## Ga DB backed by three N atoms near the interface of SiO2 with the polar faces of Al0.25Ga0.75N, 0.6 Å into the Al0.25Ga0.75N from interface 1, the metal face, (0001), of Al0.25Ga0.75N against SiO2, total charge 0, reaction: among the atoms of Ga• + HF, a step that breaks F-H and forms Al-F and O-H
LC-ωPBE results
remark: one path at one site in one model; an end point may not be fully relaxed; the start is hardly a minimum; not checked against measurements
E_IS relative to neutral DB + HF(g): -0.46 eV

## Ge•(Si₂Ge) dangling bond near the relaxed Si0.25Ge0.75(001)/SiO2 boundary, 0.9 Å into the Si0.25Ge0.75 from interface 1, total charge 0, reaction: Ge• + HF → Ge-F + H
DFT (r2SCAN) results
remark: one path at one site in one model; the released atom ends up bonded, not free; an end point may not be fully relaxed; not checked against measurements
E_IS relative to neutral DB + HF(g): -0.23 eV
apparent activation energy relative to the separated neutral dangling bond and gas-phase HF: 0.96 eV